DFT results

- rhombohedral Y₃Rh₂ (R3̄, No. 148), Nᵢ (q = 0), 30 atoms/cell: hybrid DFT (HSE06) DOS near EF (about ±0.4 eV) 0.457 states/eV per atom